DFT results

Within Boltzmann equation in r2SCAN+U, cadmium ferrite (Fe2CdO4) is found to have a mode-averaged phonon linewidth normalized by frequency at 300 K in r2SCAN with a Hubbard U correction of 2.4 %.

A (11-21)-oriented surface of In4Au3Sr2 (space group P-62m, hexagonal) was studied in r2SCAN, where its surface energy σ equals 0.8 J m-2.

Within r2SCAN, CdSc3N (space group Pm-3m, cubic) is found to have a modulus of rigidity of 88 GPa and a Young modulus of 209 GPa.

A (0 0 1)-oriented surface of NbScSi (space group P4/nmm, tetragonal) was studied in r2SCAN, where its work function φ equals 2.7 eV.

Sc3Mg2Pd3 (space group P63/mcm) was studied in r2SCAN, where its superconducting gap variation across the Fermi surface (r2SCAN, SOC-corrected where applicable) equals 43 %, its clean-limit London penetration depth (r2SCAN, with any spin-orbit correction) equals 85 nm, its intrinsic coherence length ξ_0 (r²SCAN, SOC-corrected where applicable) equals 101 nm, its r2SCAN λ⟨ω²⟩ with spin-orbit correction where applied equals 161 meV² and its r2SCAN logarithmically averaged phonon energy ħω_log, with the spin-orbit coupling correction if any equals 12.5 meV.

Within r2SCAN, a (11-20)-oriented surface of As4S10 (space group R3c, rhombohedral) is found to have a surface energy σ of 0.0 J m-2.

TeF6 (space group Pnma) was studied in r2SCAN+rVV10, harmonic, where its lowest phonon frequency at zone-boundary points that double the primitive cell (dispersion-corrected r2SCAN, negative if imaginary) equals 22.9 cm-1, its ω_max(Γ) (r2SCAN, no LO-TO splitting) equals 749 cm-1, its lowest zone-center optical phonon frequency from r2SCAN (imaginary modes shown as negative) equals 36 cm-1, its mode-averaged phonon frequency ω_avg from the r2SCAN meta-GGA equals 333 cm-1, its r2SCAN ZPE equals 61.9 meV/atom and its top-to-bottom frequency ratio of the lowest-lying gap in the r2SCAN+vdW phonon spectrum (set to 1 in the absence of a gap) equals 1.97.

Within r2SCAN, A15 IrMo3 is found to have a B_0 of 299 GPa.